{"formula": "KNaZnO2", "sg": "C2/c", "case": "(0 1 0) facet, 9.6 Å thick film", "xc": "PBEsol", "E_vac − E_CBM [eV]": 1.18}
{"formula": "B4N3P", "sg": "Amm2", "case": "point defect Se_P, 1/8 substitution", "xc": "AM05", "remark": "doubtful: it includes the strain energy of another functional's geometry", "substitution energy E_sub [eV]": 3.20}
{"formula": "Li2CeN2", "sg": "P-3m1", "case": "(10-11) facet, 8.0 Å thick film", "xc": "N12", "calculated VBM–CBM gap [eV]": 1.03}
{"formula": "Sr2Rh", "case": "(111) film, about 8 Å thick", "xc": "MS-B86bl", "work function [eV]": 2.19}
{"formula": "AgInSe2 (silver indium selenide)", "sg": "R-3m", "case": "(11-20) facet, 3.9 Å thick film", "xc": "r2SCAN", "calculated VBM–CBM gap [eV]": 2.74, "experiment": "bulk AgInSe2 (I-42d): band gap 1.18 eV"}
{"formula": "Ti2Fe", "sg": "I4/mmm", "case": "(1 1 0) facet, 8.3 Å thick film", "xc": "EAM (force field)", "surface energy γ [J/m²]": 1.62}
{"formula": "Lu2ZnO4", "sg": "C2/m", "case": "point defect v_O^0 (site 3 of 4), relative to the pure elements, supercell of 28 atoms", "xc": "WC", "remark": "doubtful: it includes the strain energy of another functional's geometry", "formation energy E_f [eV]": 4.79}
{"formula": "KCu4S3", "sg": "P4/mmm", "case": "point defect Y_K, 1/4 substitution", "xc": "HSE06", "electronic DOS in a window of about ±0.4 eV centered on the Fermi energy [states/eV per atom]": 0.225}
{"formula": "TiNbMo5", "sg": "Fmm2", "case": "(0 1 0) facet, 11.2 Å thick film", "xc": "PBEsol", "work function [eV]": 4.62}
{"formula": "FeCo3Ni2", "sg": "P3m1", "case": "(11-20) facet, 3.7 Å thick film", "xc": "HSE06", "remark": "doubtful: it includes the strain energy of another functional's geometry", "surface energy γ [J/m²]": 1.81}
{"formula": "MnN (manganese mononitride)", "sg": "I4/mmm", "case": "point defect S_N, 1/16 substitution", "xc": "BEEF-vdW", "remark": "doubtful: it includes the strain energy of another functional's geometry", "substitution energy E_sub [eV]": 1.28}
{"formula": "Sc5S2", "sg": "C2/c", "case": "(0 0 1) facet, 9.3 Å thick film", "xc": "PBEsol", "surface energy γ [J/m²]": 1.37}
{"formula": "Mn3ReAl2", "sg": "Amm2", "xc": "PBEsol", "remark": "doubtful: it relaxed to a cell whose proportions differ from the given one's by over 8%", "longitudinal sound speed in the polycrystalline material [km s⁻¹]": 6.708, "vt (polycrystal) [km s⁻¹]": 3.853, "ΘD (elastic) [K]": 556.1}
{"formula": "ordered Ge0.5Si0.5O2", "sg": "P2_1/c", "case": "point defect v_Ge^0, 36 atoms per supercell", "xc": "rSCAN", "net magnetic moment of the simulation cell (spin only) [μB]": 4, "maximum site-projected spin moment [μB]": 0.598}
{"formula": "Ag3In", "sg": "I4/mmm", "case": "(100) surface, 4.2 Å film", "xc": "r2SCAN", "remark": "doubtful", "electronic DOS in a window of about ±0.2 eV centered on the Fermi energy [states/eV per atom]": 0.285}
{"formula": "Hg2SSe", "sg": "I-42d", "case": "neutral S vacancy, 32-atom cell, from the pure elements", "xc": "LDA", "remark": "doubtful: it includes the strain energy of another functional's geometry", "formation energy E_f [eV]": 2.69}